| compound | space group | case | method | remark | result |
|---|---|---|---|---|---|
| GaF3(01-12) with one added GaF3 unit | - | reaction Ga* + TMEDA(g) → Ga(TMEDA)* (TMEDA = tetramethylethylenediamine) at the added Ga atom (originally bonded to 6 F), 2.01 nm² cell | rev-vdW-DF2//r2SCAN+rVV10 | not checked against measurements | ΔE of ligand uptake -3.07 eV |
| tetragonal P42/nmc ZrO₂ containing 6.25 Al atoms per 100 cation sites and 1.56 compensating vacancies per 100 O sites (dopants successively filling adjacent cation sheets normal to the polar phase's [010] direction) | - | stress-free, Zr30Al2O63 cell | DFT-LDA | the same calculation in r2SCAN+rVV10 missed its lab check | total energy difference with respect to the polar Pca2_1 polymorph -44.9 meV per formula unit |
| cubic MgZn₃Se₄ | #215 | hafnium dopant on a zinc site, an ordered alloy | HSE | spin-orbit coupling matters here, and is left out; less sure for a partly filled d or f shell; the host's gap may be too narrow | double donor level (2+/+) above Ev 1.84 eV; double donor level (2+/+) below Ec 0.80 eV |
| clean Ni(111) | - | ordered monolayer of the carboxylic acid C13H26O2 (R-COOH → RCOO* + ½ H2, R = dodecyl), 4.81 molecules per nm², 1 per cell | rev-vdW-DF2 | this kind of calculation missed its lab check; such tilts were far too large | chain tilt angle from the surface normal 34 deg |
| bare TiN(100) | - | Cl atom (in Cl3Si; bonded to Si, and to Ti of the surface; one of 2 alike) of the adsorbed product of the step SiCl3* → SiCl2* + Cl* (earlier: Si2Cl6 dissociates at its bond to SiCl3; SiCl3 = trichlorosilyl), coverage 0.86 per nm² | r2SCAN ΔSCF on r2SCAN+rVV10 geometries | its lab check passed, but had no case like this; the program warned about the relaxation's electronic state; the product may have lower forms | BE(Cl 2p3/2) relative to the Fermi edge with single-line experimental calibration 199.81 eV |
| tetragonal InAlP₂ | #115 | nickel dopant on an aluminum site | r2SCAN with HSE06 band edges | such peaks were too low in GaN; this method missed its lab check on levels | emission maximum assuming radiative electron capture by a center of charge 0 1.33 eV |
| reaction intermediate of AlF₃ + Ga(CH₃)₃ → Al(CH₃)F₂ + Ga(CH₃)₂F (ligand exchange, gas phase) | - | singlet, with both the old and the new bonds | PW6B95-D3(BJ)//ωB97X-D3(BJ) | not checked against measurements | enthalpy minus the summed enthalpies of the isolated reactants, all at 298 K -118.3 kJ/mol |
| cyclo[CH(SiCl₂)CHCHCHCH]* ⟶ (Cp)* + SiCl₂* on Mo₅Si₃(110) with Si termination | - | - | rev-vdW-DF2 | this method missed its lab check | forward barrier Ea,fwd, referenced to the adsorbed reactant 0.92 eV |
| amorphous GaZnO_x (Ga/Zn = 2/1) | - | Ga atom (bonded to 4 O; to 5 O without the defect; 2.50 Å from the defect) at an O vacancy (charge +2; the missing O was bonded to 2 Ga and 1 Zn; nearest metals Zn at 1.9 Å, Ga at 2.5 Å, Ga at 2.8 Å, Ga at 2.8 Å and Ga at 3.2 Å) | r²SCAN | not checked against measurements; a learned potential made the glass; without the cell's charged background, about 0.2 eV higher per unit of positive charge; with the core hole its sign may differ | initial-state Ga 1s core-level binding energy shift relative to the Ga average in the defect-free film 0.41 eV; initial-state Ga 1s core-level binding energy shift relative to the same atom in the defect-free structure 0.15 eV |
| clean Pt(111) | - | C atom (bonded to 3 F and C; C-F 1.33 to 1.35 Å, C-C 1.53 Å) of intact adsorbed hexafluoroacetylacetone (enol), coverage 0.94 per nm² | PBEsol ΔSCF on r2SCAN+rVV10 geometries | its lab check passed, but had no case like this | BE(C 1s) relative to the Fermi edge with single-line experimental calibration 290.71 eV |
| Ga at the Si site near the SiO₂-on-GaN polar-face interfaces | - | 2.0 Å into the amorphous SiO2 from interface 2, the N face, (000-1), of GaN against SiO2, at a site bonded to 1 N + 3 O | r²SCAN | one site in one model; shallow levels aren't counted | energetically favoured charge state with EF at the top of the GaN valence band 0.00 e; stable charge state at the CBM of GaN -1 e |
| second intermediate in the aqueous cleavage of the B-O bond of B(OH)2-OSi(OH)3 (a cluster model of borosilicate glass) by water | - | 2 further explicit waters, in pure water, associative path; at this point: adduct | B3LYP-D4/C-PCM | - | distance between the central B and the leaving O 1.670 Å |
| 32-formula-unit anatase TiO₂ cell containing 2 Al_Ti and 1 oxygen vacancy (V_O) | - | lowest arrangement found, stress-free, space group C2/m, the ideal anatase cell's axes a ≤ b, single domain at 0 K and fixed strain | r2SCAN+rVV10 with PBEsol's Born charges and ε∞ | this method missed its lab check | mean static relative permittivity 41.1; εs along a 45.2; total (electronic + ionic) dielectric constant along b 52.6; static permittivity parallel to the c axis 25.4 |
| wurtzite Al0.75Sc0.25N with P on 2.08% of the anion sites | - | stress-free, one quasi-random Al36Sc12PN47 cell, uniform polarization reversal through the layered hexagonal structure | HSE06 on r2SCAN+rVV10 geometries | - | calculated electronic band gap (at the transition state) 2.68 eV |
| Mn substituting for Ti at the (131) twin boundary in C54 TiSi2 | - | 2.74 solute atoms per nm², with a the shortest axis and c the longest | DFT-LDA | the functionals differ on the solute's moment | moment on the Mn solute atom 0.00 μ_B |
| amorphous 3:1:1 indium-gallium-zinc oxide | - | O atom (bonded to 3 In and 1 Zn at 1.94 to 2.33 Å), defect-free, quenched sample 8 | HSE06 on r2SCAN geometries | such values missed their lab check; a learned potential made the glass | NQCC C_Q for ¹⁷O 3.86 MHz |
| O substituting for As near the interface of Al₂O₃ with As-terminated In₀.₅Ga₀.₅As(001) | - | 7.3 Å into the In0.5Ga0.5As from interface 1, the upper As-terminated (001) face of In0.5Ga0.5As against Al2O3, at a site bonded to 2 Ga + 2 In | HSE | one site in one model; this method missed its lab check | spacing of the (q/q−1) and (q+1/q) charge transition levels, U_eff = ε(q/q−1) − ε(q+1/q), at q = 0 -0.46 eV |
| polar Pca2_1 Hf₀.₅Zr₀.₅O₂(001) slab between the Ti faces of two TiN(111) electrodes shorted together | - | 8 cation planes thick, ordered alloy, rock-salt TiN strained to fit the film, abrupt single-domain model, polarization counted from cubic fluorite, with V in place of all the outermost cations and 1/2 O added for each outermost cation at its top interface, polarized toward the top interface, planes counted from the interface that the polarization points away from | r2SCAN+rVV10 | not checked against measurements | cation ⟨q_Bader⟩ in cation layer 7 2.62 e; cation ⟨q_Bader⟩ in cation layer 8 1.48 e |
| amorphous 5:1:3 indium-gallium-zinc oxide | - | O atom (bonded to 2 In and 2 Zn; 3.72 Å from the defect) at an O vacancy holding one H (charge -1; as H on metal; the missing O was bonded to 2 In and 2 Zn; nearest metals Zn at 1.7 Å, Zn at 2.0 Å, In at 2.3 Å, In at 2.4 Å and Ga at 3.5 Å) | HSE06 on r2SCAN geometries | such values missed their lab check; a learned potential made the glass; it may ionize in a larger cell; metals trap two of the electrons, and in HSE06 such forms are almost never as stable as charge +1 | NQCC C_Q for ¹⁷O 4.46 MHz |
| breaking of the molybdenum-oxygen (Mo-O) bond of the MoO₃ model cluster MoO₂(OH)-OMoO₂OH by ethanedioic acid in water | - | 3 further explicit waters, etchant at 1 mol/L, a path on which the metal first binds the new group | LC-ωPBE-D3(BJ)/SMD//B3LYP-D4 | this method missed its lab check; the change with temperature is unreliable; rough, as its top isn't a saddle; the metal has fewer neighbors than in many solids, so may react far more easily than its film; the metal may hold too few waters; ωB97M-V's barriers on metals are below measured ones; forms with a further bridge, which can be much lower, were left out | decadic logarithm of the Eyring–Polanyi rate per bond in s⁻¹ at 80 °C with etchant at 1 mol dm⁻³ 7.2 |
| cubic Cu | #225 | free-standing 1.14 nm thick (110) film, 9 atomic layers, with 5.5 Cl atoms/nm² adsorbed in an ordered layer on the top face, 300 K, current along [1-10] | PBEsol on rescaled r2SCAN geometries | not checked against measurements | ballistic Landauer conductance per width 13.4 G₀/nm; ballistic electrical conductance divided by cross-section area 0.916 ×10¹⁵ S/m²; ballistic conductance per unit area relative to bulk 0.774; fraction of bulk conductivity at the same constant scattering time 0.592; ballistic conductance relative to the clean film along the same crystal direction 0.776 |
| amorphous SiO₂ surface model (OH coverage = 4.1 nm⁻²) | - | loss peak (mostly the O-H stretch of hydrogen-bonded OH bonded to Hf and Si) in the infrared difference spectrum (after less before, reacting groups only, field normal to the surface, 20 cm-1 line width) of the step O-H* + O-Hf(OH)3* → (O)2Hf(OH)2* + H2O (earlier: HfCl4 binds at O-H and loses Cl as HCl, then H2O replaces the grafted group's Cl with OH, releasing HCl (three times)), 1.5 nm² cell | r2SCAN+rVV10 | not checked against measurements; one small patch, and a learned potential made the glass; the product may have lower forms | per-cell reduction in infrared intensity IIR, from peak height as a single-line equivalent 93 km/mol |
| β-Si₃N₄(0001) with respective NH₂ and NH surface densities of 6.0 and 6.0 nm⁻² | - | reaction N-Zr(NMe2)3* + N2H4 → N-Zr(NMe2)2(NHNH2)* + HNMe2 (co-reactant's ligand exchange; following N-H* + Zr(NMe2)4 → N-Zr(NMe2)3* + HNMe2; the grafted Zr is bonded to one NH and one NH2 of the surface), 1.50 nm² cell | HSE06-D3(BJ)//r2SCAN+rVV10 with a ωB97M-V cluster correction | r2SCAN+rVV10 missed its lab check on barriers | ΔE‡ relative to the adsorbed reactants 1.21 eV; TS energy relative to isolated reactants 0.35 eV; transition-state energy relative to the adsorbed products 0.54 eV |
| molybdenum-containing Σ = 3 (112)[1-10] symmetrical tilt boundary in face-centred cubic Ir | - | substituting for Ir, 2.76 solute atoms per nm² | r2SCAN + Landauer transport | this method missed its lab check on pure metals' clean boundaries; the solute hardly binds there; the solute's site lies off the boundary plane; may not be converged | added area-specific resistance vs. the undoped boundary 0.071 fΩ m²; RA product 0.646 fΩ m²; mean electron reflectance 56.4 %; area-normalized Landauer conductance 0.8729 ×10¹⁵ S/m² |